Computed values

PBE+D3(BJ) run on InGaSeTe in R3m finished: lattice constant a = 4.049 Å, lattice constant c = 24.83 Å, density = 5.528 g/cm³, mean distance to the nearest neighbour = 2.638 Å, mean spacing of the layers = 8.277 Å
GGA-PBEsol run on Cu₂InGaO₄ in P3̄m1, Hg at the Ga position, 1 of 4 replaced finished: lattice constant a = 3.212 Å, lattice constant c = 11.50 Å, mean distance from the doped site to its 6 nearest neighbours = 2.300 Å, change in volume per atom = 4.449 %